## black zinc diphosphide
the study of doping limits (r2SCAN, against HSE06's band edges) results
n-type Fermi-level pinning position below the conduction band edge: -0.46 eV
p-type doping limit above the VBM: -0.89 eV

## Ca3VN3 (Cmcm, no. 63)
the study of doping limits (r2SCAN, against HSE06's band edges) results
n-type Fermi-level pinning position below the conduction band edge: -0.522 eV
p-type doping limit above the VBM: -0.08 eV

## rock-salt BaTe (Fm-3m)
the study of doping limits (r2SCAN+rVV10, against HSE06's band edges) results
n-type Fermi-level pinning position below the conduction band edge: -1.39 eV
p-type doping limit above the VBM: -0.41 eV

## Be2GeSiAs4 (I-4, no. 82)
the study of doping limits (r2SCAN, against HSE06's band edges) results
n-type Fermi-level pinning position below the conduction band edge: -0.02 eV
p-type doping limit above the VBM: -0.40 eV
lower of the n-type and p-type doping limits: -0.40 eV